crystal, space group, theory, spectral reflectance R(λ) at 450 nm [%], spectral reflectance R(λ) at 550 nm [%], spectral reflectance R(λ) at 633 nm [%], spectral reflectance R(λ) at 650 nm [%]
ScHf5, No. 8, DFT (r2SCAN), 55, 57, 50, 49